First-principles data

TaNbN2 in P-3m1, (10-10) surface, 7.5 Å film
functional: WC
remark: doubtful: it includes the strain energy of another functional's geometry
surface energy: 2.5 J/m²

corundum-type gallium oxide(0001), 4.5 Å thick film
functional: BLYP
remark: doubtful: it includes the strain energy of another functional's geometry
surface energy: 0.9 J/m²

zinc blende mercury sulfide(110), 12.5 Å thick film
functional: r²SCAN+rVV10
remark: doubtful: it includes the strain energy of another functional's geometry
surface energy: 0.3 J/m²

alpha-iron(110), 5.9 Å thick film
functional: r²SCAN
remark: doubtful: it includes the strain energy of another functional's geometry
surface energy: 2.4 J/m²
experimental value: Fe (Im-3m): mean surface energy 2 J/m²

sinoite (disilicon dinitride oxide), (010) slab, 5.5 Å thick film
functional: GGA-PBEsol
remark: doubtful: it includes the strain energy of another functional's geometry
surface energy: 2.2 J/m²

Al2NP(11-20) in #156, 8.7 Å thick film
functional: PET-OMat-S (machine-learned potential)
surface energy: 0.3 J/m²

InCu3O2 in R-3m, (0001) surface, 13.0 Å film
functional: LDA
remark: doubtful: it includes the strain energy of another functional's geometry
surface energy: 0.2 J/m²

hexagonal La2O3 in P-3m1, (001) surface, 12.1 Å film
functional: GGA-PBEsol
surface energy: 0.8 J/m²